## tantalum (Ta) (Im3̄m, cubic), Ru substituting for Ta at a ⟨100⟩ edge dislocation, Burgers vector b = ⟨100⟩, ξ = ⟨011⟩, glide on (011), linear defect density of 1 per 9.3 Å
DFT (PBEsol) results
nearest-neighbor distance of Ru in the bulk: 2.78 Å
q_Löwdin(Ru), bulk: 0.18 e